Task: estimate the DFT-r2SCAN result for In1 O6 Sc1 Sn1 Zn1 (R3, #146).
Answer: volumetric mass density 6.21 g cm⁻³, ΔE vs. competing phases 47 meV atom⁻¹ and cohesion energy 5.09 eV atom⁻¹

Q: What does DFT-r2SCAN give for Ba4 Cu5 Nd2 O14 Ta1 (P4/mbm, #127)?
A: The volumetric mass density is 7.03 g cm⁻³, the ΔE vs. competing phases is -8 meV atom⁻¹ and the density of states at the Fermi energy is 0.10 per eV per atom.

Q: What does DFT-r2SCAN give for C2 Hf3 Pb1 (P63/mmc, #194)?
A: The volumetric mass density is 13.20 g cm⁻³, the cohesion energy is 7.06 eV atom⁻¹ and the density of states at the Fermi energy is 0.25 per eV per atom.

Q: What does DFT-r2SCAN give for TlCu4Au3O12 (Im-3)?
A: The volumetric mass density is 9.93 g cm⁻³, the ΔE vs. competing phases is 38 meV atom⁻¹ and the cohesion energy is 3.56 eV atom⁻¹.

Q: What does DFT-r2SCAN give for Al1 Ga3 N4 (I-42m, #121)?
A: The volumetric mass density is 5.45 g cm⁻³, the ΔE vs. competing phases is 11 meV atom⁻¹ and the cohesion energy is 4.79 eV atom⁻¹.

Task: estimate the DFT-r2SCAN result for HoAuO2 (P63/mmc).
Answer: volumetric mass density 10.10 g cm⁻³

Q: What does r2SCAN+rVV10 give for Bi1 Te3 Y1 (R3m, #160)?
A: The volumetric mass density is 6.55 g cm⁻³ and the cohesion energy is 3.83 eV atom⁻¹.
Experiment gives Bi1 Te3 Y1 (Bi2Te2S type, R-3m) a density of 6.78 g/cm³ (directly measured density).

Task: estimate the r2SCAN+rVV10 result for Li2SiSe3 (Cmc21).
Answer: volumetric mass density 3.38 g cm⁻³, ΔE vs. competing phases 17 meV atom⁻¹ and cohesion energy 3.67 eV atom⁻¹